r²SCAN shifted to the HSE06 gap predicts that KCuP2O6 (C2/c) has a refractive index for 589 nm light polarised parallel to the c-axis of 1.59, a n_b(589 nm) of 1.61 and a n(589 nm) for E ⊥ bc of 1.62.

r²SCAN gives Ta2Se (C2/m) a C_abs/V of a small sphere in water (400–700 nm) of 14 μm²/μm³ and a C_abs/V of a small sphere in water (700–1350 nm) of 5.0 μm²/μm³.

r²SCAN gives LaCoGaN (lanthanum cobalt gallium nitride) (P4/nmm) an imaginary part of the interband dielectric function at 3 eV of 6.9 and an imaginary part of the interband dielectric function at 5 eV of 9.0.

r²SCAN gives ScPd6Sb2 (C2/m) a Fermi-level density of states of 0.41 per eV per atom.

r²SCAN+rVV10 gives SrCuInSe3 (strontium copper indium selenide) (P2_1/m) a magnitude of the Cu quadrupole coupling constant of 6.76 MHz, a highest pure quadrupole resonance frequency of copper of 3.84 MHz, a V_zz(In) of -6.95 ×10²¹ V/m², a η_Q(In) of 0.18, a magnitude of the In quadrupole coupling constant of 130 MHz and a highest pure quadrupole resonance frequency of indium of 21.6 MHz.

r²SCAN predicts that Li3CuU2Se6 (lithium copper uranium selenide) (P-1) has a bandgap calculated with spin–orbit coupling (SOC) of 0.00 eV.

r²SCAN predicts that the Sr-Pd-Pt compound Sr3PdPt8 (R-3m) has a bare Drude plasma energy of 3.24 eV, a smallest principal Drude plasma energy ħω_p of 2.35 eV, a plasmonic quality factor −ε_1/ε_2 at 633 nm of 0.36, a solar-weighted absorptance of an optically thick sample of 38 %, a visible light transmittance of a 10 nm film of 23 % and a width of the energy range where the principal components of Re ε differ in sign of 0.00 eV.

r²SCAN+rVV10 gives VOF3 (P1) a CB effective mass m_n* within the layers of 27 m0, an electron effective mass for density of states calculations of 16 m0, a N_C (300 K) of 1.7e+21 per cm³, a gap to the next-higher conduction band of 0.02 eV, an effective hole mass of 12 m0 and a hole effective mass parallel to the layers of 11 m0.